Simulation summary

HfTiSi2 [Pmc21] / RPBE / average DOS within approximately ±0.2 eV of the Fermi level 0.285 states/eV per atom
GaAl2B3N6 [Cm], neutral antisite gallium on the boron sublattice (Ga_B) (site 1 of 3), 36-atom cell, from the pure elements / SevenNet-0 (machine-learned potential) (remark: doubtful: it includes the strain energy of another functional's geometry) / E_form 2.92 eV
palladium thiophosphate (Pd3P2S8) [P-3m1] / r²SCAN / conduction-band effective mass 1.12 m₀
Ga2Al2As3P [Pm] / GGA-PBEsol / formation energy per atom -0.39 eV atom⁻¹